{"compound": "clean (110) face of InSb", "system": "neutral Te atom on Sb's site, surface cell area 1.80 nm²", "method": "r²SCAN+rVV10", "mean length of the Te atom's bonds to the host (in the top atomic layer) [Å]": 2.89, "mean length of the Te atom's bonds to the host (in the second atomic layer) [Å]": 2.93, "mean length of the Te atom's bonds to the host (in the third atomic layer) [Å]": 2.96, "mean length of the Te atom's bonds to the host (in the fourth atomic layer) [Å]": 2.93, "mean length of the Te atom's bonds to the host (in the sixth atomic layer) [Å]": 2.93}